Computed values

SiHI(ads) on Mo5Si3(110) with Si termination | rev-vdW-DF2 | minimum adsorbate–surface Si–Mo distance: 2.51 Å | Si–H bond distance in the adsorbate: 1.50 Å | Si–I bond distance in the adsorbate: 2.52 Å
SiH2SiH2(ads) on Mo3Si(110) with Si termination | rev-vdW-DF2 | minimum adsorbate–surface Si–Mo distance: 2.50 Å | shortest Si_ads–Si_surf distance: 2.52 Å | minimum adsorbate–surface H–Mo distance: 1.79 Å | longest Si–H bond in the adsorbed species: 1.78 Å | length of the Si–Si bond in the adsorbed state: 2.50 Å
SiH3 adsorbed on Mo(110) with a precoverage of 2.9 (CH3)3CN nm⁻², 1.75 nm² of surface per periodic cell | rev-vdW-DF2 (remark: an adsorbed state may be short-lived) | minimum adsorbate–surface Si–Mo distance: 2.50 Å | minimum adsorbate–surface H–Mo distance: 1.83 Å | longest Si–H bond in the adsorbed species: 1.77 Å
SiClI2 adsorbed on tetragonal MoSi2(110) with mixed Mo/Si termination | rev-vdW-DF2 | minimum adsorbate–surface Si–Mo distance: 2.47 Å | shortest Si_ads–Si_surf distance: 2.83 Å | minimum adsorbate–surface I–Mo distance: 2.86 Å | Cl–Si bond distance in the adsorbate: 2.09 Å | longest Si–I bond in the adsorbed species: 2.85 Å